Simulation summary

Formula; Symmetry; Case; Method; Result
Ti5NiGe3Si3; Imm2; -; GGA-PBEsol; DOS near EF (about ±0.4 eV) 0.707 states/eV per atom
CrSBr; Pmmn; no spin; rev-vdW-DF2; E − E(FM start) 888.8 meV per Cr atom
CdHgTe2; P-4m2; -; PBE+D3(BJ); mean atomic volume 35.2 Å^3/atom
rock-salt OSm; -; -; GGA-PBEsol; bulk modulus 123 GPa